DFT results

polar Pca2₁ ZrO2 with cation-site fractions of 3.12% Ge and 3.12% Sn, no applied stress, Zr30GeSnO64 quasirandom supercell (one configuration), homogeneous reversal via polar-spacer layer interchange
functional: HSE06 on r2SCAN+rVV10 geometries
remark: not checked against measurements; the band's highest image may be no saddle
ferroelectric switching barrier: 24.5 meV per formula unit

La-doped wurtzite ZnO with La on 4.17% of cation sites and charge-compensating vacancies on 2.08% of cation sites, zero stress, single Zn45La2O48 SQS, lowest-energy unconstrained switching path found, 48 f.u. reversed
functional: DFT (PBEsol)
remark: not checked against measurements
ferroelectric switching barrier: 47.7 meV per formula unit

polar orthorhombic (Pca21) HfO2 with Sn on 6.25% of the cation sites, (111) film at -2% biaxial strain, one quasi-random Hf30Sn2O64 cell, uniform polarization reversal through the tetragonal structure
functional: r2SCAN+rVV10
remark: not checked against measurements
ferroelectric switching barrier: 65.8 meV per formula unit
E_reversed − E_initial (dopants fixed in place): -2.8 meV per formula unit
c-axis spontaneous polarization, half the polarization change on switching: 57.0 μC/cm2
Ps along the film normal: 34.0 μC/cm2

polar orthorhombic (Pca21) Hf0.5Zr0.5O2 with Y on 6.25% of the cation sites and W on 3.12% of the cation sites, stress-free, one quasi-random Zr15Hf14Y2WO64 cell, uniform polarization reversal with the polar and spacer layers swapping roles
functional: r2SCAN+rVV10
remark: not checked against measurements
ferroelectric switching barrier: 45.7 meV per formula unit
E_reversed − E_initial (dopants fixed in place): 0.5 meV per formula unit
c-axis spontaneous polarization, half the polarization change on switching: 53.0 μC/cm2

polar Pca2₁ HfO2 containing Li on 6.25% of cation sites together with compensating O-site vacancies on 4.69% of O sites, fully relaxed, one Hf30Li2O61 SQS, uniform shift-across (SA) switching path through Pbcm, O passing through the cation planes
functional: HSE06 on r2SCAN+rVV10 geometries
remark: not checked against measurements
ferroelectric switching barrier: 194.7 meV per formula unit

polar orthorhombic (Pca21) ZrO2 with Sc on 6.25% of the cation sites and Mo on 3.12% of the cation sites, stress-free, one quasi-random Zr29Sc2MoO64 cell, lowest unconstrained path found for polarization reversal in 32 formula units
functional: HSE06 on r2SCAN+rVV10 geometries
remark: not checked against measurements
ferroelectric switching barrier: 23.9 meV per formula unit

polar orthorhombic (Pca21) Hf0.5Zr0.5O2 with S on 1.56% of the anion sites, stress-free, one quasi-random Hf16Zr16O63S cell, uniform polarization reversal through the tetragonal structure
functional: HSE06 on r2SCAN+rVV10 geometries
remark: not checked against measurements
ferroelectric switching barrier: 66.9 meV per formula unit

wurtzite ZnO with Cd on 25% of the cation sites, (0001) film at +3% biaxial strain, one quasi-random Zn36Cd12O48 cell, lowest unconstrained path found for polarization reversal in 48 formula units
functional: DFT-LDA
remark: not checked against measurements
ferroelectric switching barrier: 44.7 meV per formula unit

Ca-Nb co-doped wurtzite GaN with 8.33% Ca and 4.17% Nb on the cation sites, stress-free, one Ga42Ca4Nb2N48 SQS, homogeneous ferroelectric reversal along the path through the layered-hexagonal nonpolar reference
functional: HSE06 on r2SCAN+rVV10 geometries
remark: not checked against measurements
ferroelectric switching barrier: 378.4 meV per formula unit

polar orthorhombic (Pca21) HfO2 with Ba on 6.25% of the cation sites and compensating vacancies on 3.12% of the O sites, (001) film at +2% biaxial strain, one quasi-random Hf30Ba2O62 cell, uniform polarization reversal with oxygen crossing the cation planes, through Pbcm
functional: HSE06 on r2SCAN+rVV10 geometries
remark: not checked against measurements
ferroelectric switching barrier: 170.9 meV per formula unit

wz-Zn0.67Mg0.33O with 4.17% of the O sites vacant and no compensating defects, stress-free, one Zn32Mg16O46 SQS, homogeneous ferroelectric reversal along the path through the layered-hexagonal nonpolar reference
functional: DFT (r2SCAN)
remark: not checked against measurements
ferroelectric switching barrier: 65.1 meV per formula unit
E_reversed − E_initial (dopants fixed in place): -0.2 meV per formula unit
c-axis spontaneous polarization, half the polarization change on switching: 82.8 μC/cm2

polar Pca2₁ Hf0.5Zr0.5O2 containing Ba on 6.25% of cation sites together with compensating O-site vacancies on 3.12% of O sites, (111)-oriented film at -2% epitaxial strain, biaxial, one Hf15Zr15Ba2O62 special quasirandom structure, uniform switching through the Pbcm phase, oxygen ions passing through the cation planes
functional: DFT (PBEsol)
remark: not checked against measurements
ferroelectric switching barrier: 109.6 meV per formula unit
E_reversed − E_initial (dopants fixed in place): -3.7 meV per formula unit
c-axis spontaneous polarization, half the polarization change on switching: 58.9 μC/cm2

Mg-Ti co-doped wurtzite AlN with 8.33% Mg and 8.33% Ti on the cation sites, (0001) film, +2% biaxial strain, Al40Mg4Ti4N48 SQS cell, homogeneous polarization switching via the h-BN-like structure
functional: HSE06 on r2SCAN+rVV10 geometries
remark: not checked against measurements
ferroelectric switching barrier: 182.3 meV per formula unit

wurtzite GaN with Mg on 12.5% of the cation sites and Ge on 12.5% of the cation sites, stress-free, one quasi-random Ga36Mg6Ge6N48 cell, lowest unconstrained path found for polarization reversal in 48 formula units
functional: DFT-LDA
remark: not checked against measurements
ferroelectric switching barrier: 104.6 meV per formula unit

Mg-Mo co-doped wurtzite AlN with 6.25% Mg and 2.08% Mo on the cation sites, zero stress, single Al44Mg3MoN48 SQS, lowest-energy unconstrained switching path found, 48 f.u. reversed
functional: DFT-LDA
remark: not checked against measurements
ferroelectric switching barrier: 78.0 meV per formula unit

polar orthorhombic (Pca21) HfO2 with La on 6.25% of the cation sites and compensating vacancies on 1.56% of the O sites, with the dopants filling adjacent cation planes in turn, normal to the polar phase's b axis, stress-free, Hf30La2O63 cell, uniform polarization reversal with oxygen crossing the cation planes, through Pbcm
functional: DFT-LDA
remark: not checked against measurements
ferroelectric switching barrier: 159.7 meV per formula unit
E_reversed − E_initial (dopants fixed in place): -0.2 meV per formula unit
c-axis spontaneous polarization, half the polarization change on switching: 66.2 μC/cm2

polar Pca2₁ ZrO2 containing Tb on 6.25% of cation sites together with compensating O-site vacancies on 1.56% of O sites, no applied stress, Zr30Tb2O63 quasirandom supercell (one configuration), homogeneous reversal via polar-spacer layer interchange
functional: DFT-LDA
remark: not checked against measurements
ferroelectric switching barrier: 17.3 meV per formula unit
E_reversed − E_initial (dopants fixed in place): 8.5 meV per formula unit
c-axis spontaneous polarization, half the polarization change on switching: 49.9 μC/cm2

polar orthorhombic (Pca21) HfO2 with Sc on 3.12% of the cation sites and P on 3.12% of the cation sites, stress-free, one quasi-random Hf30ScPO64 cell, uniform polarization reversal with oxygen crossing the cation planes, through Pbcm
functional: HSE06 on r2SCAN+rVV10 geometries
remark: not checked against measurements
ferroelectric switching barrier: 199.2 meV per formula unit

polar Pca2₁ ZrO2 containing Zn on 3.12% of cation sites together with compensating O-site vacancies on 1.56% of O sites, (001)-oriented film at -2% epitaxial strain, biaxial, one Zr31ZnO63 special quasirandom structure, uniform switching in which polar layers become spacers and vice versa
functional: DFT (PBEsol)
remark: not checked against measurements
ferroelectric switching barrier: 45.8 meV per formula unit
E_reversed − E_initial (dopants fixed in place): 25.0 meV per formula unit
c-axis spontaneous polarization, half the polarization change on switching: 56.5 μC/cm2

polar Pca2₁ ZrO2 with cation-site fractions of 6.25% Ca and 6.25% Mo, no applied stress, Zr28Ca2Mo2O64 quasirandom supercell (one configuration), homogeneous reversal via polar-spacer layer interchange
functional: DFT-LDA
remark: not checked against measurements
ferroelectric switching barrier: 26.3 meV per formula unit
E_reversed − E_initial (dopants fixed in place): -2.8 meV per formula unit
c-axis spontaneous polarization, half the polarization change on switching: 56.3 μC/cm2

polar orthorhombic (Pca21) ZrO2 with Sn on 6.25% of the cation sites, (001) film at +2% biaxial strain, one quasi-random Zr30Sn2O64 cell, lowest unconstrained path found for polarization reversal in 32 formula units
functional: r2SCAN+rVV10
remark: not checked against measurements; the path passes a structure below both polar states; its saddle is one of uniform reversal
ferroelectric switching barrier: 11.6 meV per formula unit

Zn-doped wurtzite BeO with Zn on 8.33% of cation sites, zero stress, single Be44Zn4O48 SQS, lowest-energy unconstrained switching path found, 48 f.u. reversed
functional: DFT-LDA
remark: not checked against measurements
ferroelectric switching barrier: 58.2 meV per formula unit

Zn-Si co-doped wurtzite GaN with 8.33% Zn and 8.33% Si on the cation sites, (0001) film, -2% biaxial strain, Ga40Zn4Si4N48 SQS cell, homogeneous polarization switching via the h-BN-like structure
functional: HSE06 on r2SCAN+rVV10 geometries
remark: not checked against measurements
ferroelectric switching barrier: 651.8 meV per formula unit

Na-Y co-doped wurtzite ZnO with 8.33% Na and 8.33% Y on the cation sites, zero stress, single Zn40Na4Y4O48 SQS, lowest-energy unconstrained switching path found, 48 f.u. reversed
functional: r2SCAN+rVV10
remark: not checked against measurements
ferroelectric switching barrier: 42.7 meV per formula unit

Ga-Gd co-doped wurtzite AlN with 12.5% Ga and 12.5% Gd on the cation sites, zero stress, single Al36Ga6Gd6N48 SQS, lowest-energy unconstrained switching path found, 48 f.u. reversed
functional: DFT-LDA
remark: not checked against measurements
ferroelectric switching barrier: 73.3 meV per formula unit

polar orthorhombic (Pca21) ZrO2 with Y on 3.12% of the cation sites and V on 3.12% of the cation sites, stress-free, one quasi-random Zr30YVO64 cell, uniform polarization reversal with the polar and spacer layers swapping roles
functional: DFT (r2SCAN)
remark: not checked against measurements
ferroelectric switching barrier: 24.4 meV per formula unit
E_reversed − E_initial (dopants fixed in place): -0.5 meV per formula unit
c-axis spontaneous polarization, half the polarization change on switching: 45.8 μC/cm2

polar Pca2₁ phase of Hf0.75Zr0.25O2 with 6.25 cat.% Ti, cell relaxed to zero stress, single Hf23Zr7Ti2O64 SQS, all units switched together via the tetragonal structure
functional: DFT-LDA
remark: not checked against measurements
ferroelectric switching barrier: 65.7 meV per formula unit
E_reversed − E_initial (dopants fixed in place): 1.5 meV per formula unit
c-axis spontaneous polarization, half the polarization change on switching: 57.4 μC/cm2

polar Pca2₁ HfO2 containing Mg on 3.12% of cation sites together with compensating O-site vacancies on 1.56% of O sites, film orientation (001), +2% biaxial strain, single quasi-random Hf31MgO63 supercell, lowest unconstrained path located for switching 32 formula units
functional: HSE06 on r2SCAN+rVV10 geometries
remark: not checked against measurements; the path passes a structure below both polar states; its saddle is one of uniform reversal
ferroelectric switching barrier: 13.5 meV per formula unit

polar Pca2₁ Hf0.5Zr0.5O2 containing Ba on 3.12% of cation sites together with compensating O-site vacancies on 1.56% of O sites, film orientation (111), +1% biaxial strain, single quasi-random Zr16Hf15BaO63 supercell, lowest unconstrained path located for switching 32 formula units
functional: HSE06 on r2SCAN+rVV10 geometries
remark: not checked against measurements; the saddle is unconfirmed
ferroelectric switching barrier: 40.1 meV per formula unit

Ca-Zr co-doped wurtzite AlN with 8.33% Ca and 8.33% Zr on the cation sites, (0001) film, +2% biaxial strain, Al40Ca4Zr4N48 SQS cell, homogeneous polarization switching via the h-BN-like structure
functional: DFT (PBEsol)
remark: not checked against measurements
ferroelectric switching barrier: 197.8 meV per formula unit
E_reversed − E_initial (dopants fixed in place): 10.5 meV per formula unit
c-axis spontaneous polarization, half the polarization change on switching: 109.1 μC/cm2

ZrO2:(Sc,H) in the polar Pca2₁ phase, 3.12% cation-site Sc and 1.56% anion-site H, fully relaxed, one Zr31ScO63H SQS, uniform shift-across (SA) switching path through Pbcm, O passing through the cation planes
functional: DFT (r2SCAN)
remark: not checked against measurements
ferroelectric switching barrier: 138.5 meV per formula unit
E_reversed − E_initial (dopants fixed in place): 0.0 meV per formula unit
c-axis spontaneous polarization, half the polarization change on switching: 67.2 μC/cm2

polar Pca2₁ phase of HfO2 with 12.5 cat.% Ce, (111)-oriented film at -2% epitaxial strain, biaxial, one Hf28Ce4O64 special quasirandom structure, uniform switching in which polar layers become spacers and vice versa
functional: HSE06 on r2SCAN+rVV10 geometries
remark: not checked against measurements
ferroelectric switching barrier: 30.3 meV per formula unit